RPBE gives interstitial O at the asymmetric 53° grain boundary (12 -10 -2 3)/(-4 -6 10 13) in hcp Ru (site ranked 2 of 161 from the most stable by a learned potential, 0.77 solute atoms per nm²) (remark: not checked against measurements) a solute segregation energy with respect to the most stable solute site in bulk Ru (negative for attraction) of -2.37 eV.